First-principles data

Task: estimate the PET-MAD-S 1.6+D3(BJ) (machine-learned potential) result for In8AsP2Sb5 (Cm, No. 8).
Answer: polycrystalline shear modulus in the Voigt-Reuss-Hill approximation 22.05 GPa, Young's modulus (Voigt–Reuss–Hill average) 57.71 GPa, frequency of the highest optical mode at Γ in the computed cell 302.7 cm^-1, mixing energy relative to In8P3Sb5 and In8As3Sb5 in the Cm structure -0.069 meV atom⁻¹, isotropic Poisson ratio (VRH) 0.309 and empirical Vickers hardness estimate 3.329 GPa

Q: What does r2SCAN+D3(BJ) give for H4Hg2N2BrCl (Pmm2, No. 25)?
A: The polycrystalline shear modulus in the Voigt-Reuss-Hill approximation is 9.52 GPa, the Young's modulus (Voigt–Reuss–Hill average) is 26.16 GPa, the mixing energy relative to H2HgNCl and H2HgNBr in the Pmma structure is 3.267 meV atom⁻¹, the isotropic Poisson ratio (VRH) is 0.374, the polycrystalline longitudinal sound velocity is 2.858 km s⁻¹ and the transverse acoustic velocity vT in polycrystalline form is 1.284 km s⁻¹.

Q: What does SevenNet-0 (machine-learned potential) give for SrIn2I4 (C2/m)?
A: The polycrystalline shear modulus in the Voigt-Reuss-Hill approximation is 2.91 GPa, the Young's modulus (Voigt–Reuss–Hill average) is 7.62 GPa, the isotropic Poisson ratio (VRH) is 0.308, the polycrystalline longitudinal sound velocity is 1.570 km s⁻¹, the transverse acoustic velocity vT in polycrystalline form is 0.827 km s⁻¹ and the Debye temperature from elastic constants is 76.84 K.

Task: estimate the MACE-MPA-0 (machine-learned potential) result for CrMnAl (I4mm).
Answer: polycrystalline shear modulus in the Voigt-Reuss-Hill approximation 98.90 GPa, Young's modulus (Voigt–Reuss–Hill average) 243.3 GPa, C11 267.7 GPa, C12 91.42 GPa, C13 95.84 GPa and C33 251.3 GPa